DFT results

RbCaSbCl6 [P312] / DFT-HSE06 / K_0: 13 GPa
Ag2HgSiS3Se [Cm] / DFT-r2SCAN / K_0: 53 GPa
LaAl2Si2 [P-3m1] / DFT-PBEsol / K_0: 78 GPa
YNaGe2S4 [P2/m] / PET-MAD-S 1.6 (machine-learned potential) / K_0: 63 GPa
Li2N2C2SO [Pm] / SevenNet-l3i5+D3(BJ) (machine-learned potential) / K_0: 22 GPa
sodium yttrium indium iodide NaYIn2I6 [R3] / DFT-r2SCAN / K_0: 13 GPa
BaNi2Si [P63/mmc] / MACE-MPA-0 (machine-learned potential) / K_0: 74 GPa
scandium indium nitride ScIn3N4 [Pm-3m] / DFT (LDA) / K_0: 201 GPa
Ca2SeF2 [P-3m1] / DFT (LDA) / K_0: 74 GPa
LiIn3As2S2 [P-4m2] / DFT-PBEsol / K_0: 46 GPa
manganese rhenium boride MnReB8 [P2/m] / PET-OMat-S (machine-learned potential) / K_0: 261 GPa
NbWRuCu5 [Pmm2] / MACE-MPA-0 (machine-learned potential) / K_0: 165 GPa
strontium titanium oxide Sr4Ti4O11 [Amm2] / MACE-MPA-0 (machine-learned potential) / K_0: 139 GPa
Ti-Mn-Pt-In compound TiMnPtIn [F-43m] / PET-OMat-S (machine-learned potential) / K_0: 132 GPa
Hf-Rh-Co-Al compound Hf3Rh2CoAl3 [P-62m] / SevenNet-0 (machine-learned potential) (remark: doubtful: it relaxed to a cell whose proportions differ from the given one's by over 8%) / K_0: 148 GPa
ZnMnO2F2 [Cmmm] / rVV10 / K_0: 106 GPa